orthorhombic C6 Nb5 Ta1 [Pmm2] was studied in DFT-PBEsol, where its energy of formation equals -0.22 eV per atom.
Sc2TiAlO6 [P4/mmm] was studied in SevenNet-l3i5 (machine-learned potential), where its energy of formation equals -2.74 eV per atom.
tetragonal In1 Sn5 Y2 [I4/mmm] was studied in MACE-MPA-0 (machine-learned potential), where its energy of formation equals -0.44 eV per atom.
Within DFT (LDA), orthorhombic ordered Hf₀.₅Zr₀.₅Se₂ [Pmmn] (remark: doubtful: it includes the strain energy of another functional's geometry) is found to have an energy of formation of -1.06 eV per atom.